With vdW-DF2, we obtain for Cu(111) with adsorbed SiH₃(OH) and no other surface species or termination layer (coverage 1.14 per nm², reacted: split into SiOH3 (on Cu) and H (on Cu), 1 Si-H bond opened) (remark: the same calculation in r2SCAN+rVV10 missed its lab check; other products may be lower) a reaction energy for chemisorption from the gas, with reaction at the surface (negative = exothermic) of 0.19 eV.
Calculations on Pt(MeCp)Me3 adsorbed on bare TiN(111), ending in Ti (coverage 1.08 per nm², reacted: split into PtC7H10 (on Ti) and 2 × CH3 (on Ti), 4 Pt-C bonds opened) with vdW-DF2 (remark: the same calculation in r2SCAN+rVV10 missed its lab check; other products may be lower) yield a reaction energy for chemisorption from the gas, with reaction at the surface (negative = exothermic) of -6.06 eV.
With ωB97M-V//r2SCAN+rVV10, we obtain for atomic H adsorbed on amorphous SiO2 with 2.1 OSiMe3 and 2.1 OH per nm² (coverage 0.69 per nm², reacted: CH4 (with CH3 from the surface, unbound)) (remark: not checked against measurements; one small patch, and a learned potential made the glass; the surface is metastable, as it has a lower form; other products may be lower) a reaction energy for chemisorption from the gas, with reaction at the surface (negative = exothermic) of -0.70 eV.
Calculations on Si(OEt)4 adsorbed on bare rutile SnO2(110) (coverage 0.78 per nm², reacted: split into SiC6H15O3 (on O and Sn) and C2H5O (on Sn), 1 Si-O bond opened) with rev-vdW-DF2//r2SCAN+rVV10 (remark: not checked against measurements; depends on the slab's thickness; other products may be lower) yield a reaction energy for chemisorption from the gas, with reaction at the surface (negative = exothermic) of -3.03 eV.
Calculations on BCl₃ on the bare AlN(101̄0) surface (coverage 1.08 per nm², reacted: split into BCl2 (on Al and N) and Cl (on Al), 1 B-Cl bond opened) with rev-vdW-DF2//r2SCAN+rVV10 (remark: not checked against measurements; other products may be lower) yield a reaction energy for chemisorption from the gas, with reaction at the surface (negative = exothermic) of -3.63 eV.
Calculations on Hf(OEt)4 adsorbed on Si0.5Ge0.5(100)-(2×1), with one H on each dimer atom (coverage 0.41 per nm², reacted: its Hf on 1 Ge, 1 of its O on 1 Si, inserted into a surface bond, and in the surface 1 Ge-Si bond opened) with r2SCAN+rVV10 (remark: not checked against measurements; one random arrangement of the alloy; counts from the monomer, though the vapour can be largely dimers; other products may be lower) yield a reaction energy for chemisorption from the gas, with reaction at the surface (negative = exothermic) of -0.84 eV.
With HSE06-D3//r2SCAN+rVV10, we obtain for HCl adsorbed on amorphous Si2N2O with 1.7 NH2, 3.4 OH and 3.4 NH per nm² (coverage 0.85 per nm², reacted: split into Cl (unbound) and H (on N), 1 Cl-H bond opened) (remark: not checked against measurements; one small patch, and a learned potential made the glass; the surface is metastable, as it has a lower form; other products may be lower) a reaction energy for chemisorption from the gas, with reaction at the surface (negative = exothermic) of -1.05 eV.
With r2SCAN+rVV10, we obtain for HCl/α-Al₂O₃(0001), hydroxylated (terminal OH: 5.1 nm⁻², bridging OH: 5.1 nm⁻²) (coverage 0.73 per nm², reacted: split into Cl (unbound) and H (on O), 1 Cl-H bond opened) (remark: not checked against measurements; other products may be lower) a reaction energy for chemisorption from the gas, with reaction at the surface (negative = exothermic) of -1.20 eV.